DFT results

Compound	Space group	Method	Result
monoclinic Br32Li8SSn11	#12	HSEsol	density ρ 4.03 g cm⁻³
tetragonal ordered Ba0.5Sr0.5Zr0.5Ti0.5N2	#99	r²SCAN	density ρ 5.31 g cm⁻³; energy relative to competing phases 35 meV/atom; cohesive energy per atom 5.71 eV/atom